First-principles data

crystal & system & theory & remark & result \\
\hline
amorphous In-Ga-Zn oxide (In:Ga:Zn = 5:1:3) & Ga atom (bonded to 6 O at 1.88 to 2.22 Å), defect-free, quenched sample 6 & r²SCAN with semicore states & such values missed their lab check; a learned potential made the glass & quadrupole coupling C_Q of ⁷¹Ga 21.4 MHz \\
amorphous Ga-Zn oxide (Ga:Zn = 5:1) & Ga atom (bonded to 5 O; 3.03 Å from the defect) at interstitial H (charge -1; as H on metal; nearest metals Ga at 1.5 Å, Zn at 2.0 Å, Ga at 3.0 Å, Ga at 3.3 Å and Ga at 3.3 Å) & LAK on r²SCAN geometries & such values missed their lab check; a learned potential made the glass; usually not the lowest form at this charge; includes a lasting rearrangement of the glass & quadrupole coupling C_Q of ⁷¹Ga 7.4 MHz \\
amorphous In-Ga mixed oxide with a molar In-to-Ga ratio of 1:2 & Ga atom (bonded to 4 O; 2.84 Å from the defect) at interstitial H (charge +1; as a hydroxyl; nearest metals Ga at 2.3 Å, Ga at 2.7 Å, In at 2.7 Å, Ga at 2.8 Å and Ga at 2.9 Å) & LAK on r²SCAN geometries & such values missed their lab check; a learned potential made the glass; includes a lasting rearrangement of the glass & quadrupole coupling C_Q of ⁷¹Ga 23.0 MHz \\
amorphous In-Ga oxide (In:Ga = 1:5) & Ga atom (bonded to 4 O; 3.98 Å from the defect) at an O vacancy holding one H (charge +1; as H on metal; the missing O was bonded to 1 In and 2 Ga; nearest metals Ga at 1.6 Å, In at 2.3 Å, Ga at 2.7 Å, Ga at 2.9 Å and Ga at 3.2 Å) & HSE06 on r²SCAN geometries & such values missed their lab check; a learned potential made the glass; includes a lasting rearrangement of the glass & quadrupole coupling C_Q of ⁷¹Ga 12.3 MHz \\
amorphous 1:2:1 indium-gallium-zinc oxide & Ga atom (bonded to 5 O; 2.63 Å from the defect) at interstitial H (charge -1; as H on metal; nearest metals Zn at 1.6 Å, Ga at 1.8 Å, Ga at 2.6 Å, Ga at 3.2 Å and In at 3.2 Å) & HSE06 on r²SCAN geometries & such values missed their lab check; a learned potential made the glass; usually not the lowest form at this charge; includes a lasting rearrangement of the glass & quadrupole coupling C_Q of ⁷¹Ga -17.9 MHz \\
amorphous Ga-Zn mixed oxide with a molar Ga-to-Zn ratio of 2:1 & Ga atom (bonded to 4 O at 1.82 to 1.88 Å), defect-free quenched configuration #5 & r²SCAN with semicore states & such values missed their lab check; a learned potential made the glass & quadrupole coupling C_Q of ⁷¹Ga -25.8 MHz \\
amorphous In-Ga mixed oxide with a molar In-to-Ga ratio of 1:1 & Ga atom (bonded to 4 O; 3.00 Å from the defect) at interstitial H (charge -1; as a hydroxyl; nearest metals Ga at 2.4 Å, In at 2.5 Å, In at 2.6 Å, Ga at 2.6 Å and Ga at 2.8 Å) & HSE06 on r²SCAN geometries & such values missed their lab check; a learned potential made the glass; it may ionize in a larger cell; metals trap two of the electrons, and in HSE06 such forms are almost never as stable as charge +1; includes a lasting rearrangement of the glass & quadrupole coupling C_Q of ⁷¹Ga 26.4 MHz \\
amorphous 3:2:1 indium-gallium-zinc oxide & Ga atom (bonded to 5 O; 3.22 Å from the defect) at an O vacancy holding one H (charge -1; as H on metal; the missing O was bonded to 1 In, 1 Ga and 2 Zn; nearest metals Ga at 1.8 Å, Zn at 2.1 Å, In at 2.4 Å, Zn at 2.7 Å and Ga at 3.2 Å) & LAK on r²SCAN geometries & such values missed their lab check; a learned potential made the glass; it may ionize in a larger cell; metals trap two of the electrons, and in HSE06 such forms are almost never as stable as charge +1; the sign means little, as η is near 1 & quadrupole coupling C_Q of ⁷¹Ga -7.6 MHz \\
amorphous Ga2O3 & Ga atom (bonded to 4 O; 3.32 Å from the defect) at an O vacancy with one H 2.3 Å away (charge -1; as H on metal; the missing O was bonded to 3 Ga; the metals nearest to the vacant site are Ga at 1.0 Å, Ga at 1.7 Å, Ga at 3.0 Å, Ga at 3.5 Å and Ga at 3.6 Å) & r2SCAN & such values missed their lab check; a learned potential made the glass; metals trap two of the electrons; includes a lasting rearrangement of the glass & quadrupole coupling C_Q of ⁷¹Ga 11.3 MHz; field-gradient asymmetry η 0.70 \\
amorphous In-Ga mixed oxide with a molar In-to-Ga ratio of 2:1 & Ga atom (neighbours O at 1.83, 1.86, 1.87 and 1.89 Å; nearest metal Ga at 3.07 Å; 1.77 Å from the defect) at an O vacancy (charge +2; the missing O was bonded to 3 In and 1 Ga; nearest metals Ga at 1.8 Å, In at 2.1 Å, In at 2.1 Å, In at 2.6 Å and Ga at 3.8 Å) & HSE06 on r²SCAN geometries & such values missed their lab check; a learned potential made the glass; includes a lasting rearrangement of the glass & quadrupole coupling C_Q of ⁷¹Ga -18.3 MHz; field-gradient asymmetry η 0.79 \\
amorphous 2:3:1 indium-gallium-zinc oxide & Ga atom (bonded to 4 O; 2.75 Å from the defect) at an O vacancy with one H 5.5 Å away (charge +1; as H on metal; the missing O was bonded to 1 In and 2 Ga; the metals nearest to the vacant site are Ga at 1.8 Å, Ga at 2.1 Å, In at 2.3 Å, Ga at 2.8 Å and Ga at 3.3 Å) & r2SCAN & such values missed their lab check; a learned potential made the glass; the sign means little, as η is near 1 & quadrupole coupling C_Q of ⁷¹Ga -16.9 MHz; field-gradient asymmetry η 0.91 \\
amorphous 1:4:1 indium-gallium-zinc oxide & Ga atom (bonded to 4 O; 2.33 Å from the defect) at interstitial H (charge -1; as a hydroxyl; nearest metals Ga at 2.3 Å, Zn at 2.6 Å, Ga at 2.6 Å, In at 2.8 Å and Zn at 2.9 Å) & r2SCAN & such values missed their lab check; a learned potential made the glass; metals trap two of the electrons, and in HSE06 such forms are almost never as stable as charge +1; includes a lasting rearrangement of the glass & quadrupole coupling C_Q of ⁷¹Ga 26.8 MHz; field-gradient asymmetry η 0.24 \\